First-principles data

compound, space group, theory, remark, energy of mixing from RhCuAl2 and CoCuAl2 in the Cmme structure [meV/atom]
Al₄Cu₂RhCo, "Cmm2, orthorhombic", hybrid DFT (HSE06), doubtful: it includes the strain energy of another functional's geometry, 9.144